DFT results

crystal; space group; case; expt.; theory; calculated widest band gap in the vicinity of the Fermi level [eV]; calculated gap between the highest occupied and lowest unoccupied levels [eV]
ordered Ge0.5Si2.5N4; I-4; substitutional S impurity at the N site (S_{N}) (next to 1 Ge and 2 Si), 1/16 substitution; -; PBE+D3(BJ); 1.551; 0.000
GaSc2N3; P-3m1; substitutional Sn impurity at the Ga site (Sn_{Ga}), 1/4 substitution; -; LDA; 0.734; 0.000
ZrSiO4 (zirconium orthosilicate); F-43m; substitutional Al impurity at the Si site (Al_{Si}), 1/4 substitution; undoped ZrSiO4 (body-centred tetragonal, I41/amd): band gap 6.5 eV (approximate); GGA-PBEsol; 4.907; 0.000
HgSO4; -; Ga substituting for Hg in a sheet, 1 in 4; -; MS2; 1.411; 0.544
RbMnSb; P4/nmm; substitutional Mg impurity at the Mn site (Mg_{Mn}), -1.5% biaxial strain in the (001) plane (indexed on the ordered cell), 1 in 8; -; BLYP; 0.510; 0.510
CsCaCl3 (cesium calcium chloride); Cmmm; biaxially strained by -1.5% in the ordered crystal's own (110) plane; -; HSE06+D3(BJ)-ATM; 6.697; 6.697
ordered Mg0.375Zn0.625O; Cm; neutral O monovacancy (V_{O}) (site 4 of 6), simulation box of 32 atoms; -; HSE; 3.005; 3.005
Ga5InN6; R3; -; -; HSEsol; 2.542; 2.542
YSc2AlN4; C2; substitutional Ge impurity at the Al site (Ge_{Al}) (site 2 of 2), with 25% germanium; -; GGA-PBEsol; 0.234; 0.000
γ-copper iodide; F-43m; -; band gap 3.0 eV (approximate); LDA; 1.016; 1.016
CsRbTeBr6; F-43m; -; -; r²SCAN; 2.304; 2.304
Sc2GaAlO6; R3; -; -; HSEsol; 6.209; 6.209